Calculated properties

Cs2NaInH6 (Fm-3m), at 1.5 GPa by evGW@r2SCAN => calculated direct gap Eg,dir 4.276 eV
Zn3S2Te (I-4m2) by HSE => calculated direct gap Eg,dir 2.191 eV
SrPbTi2SnO8 (Cm) by HSE => calculated direct gap Eg,dir 3.632 eV
GaAlPSb (P-4m2) by r²SCAN => calculated direct gap Eg,dir 0.711 eV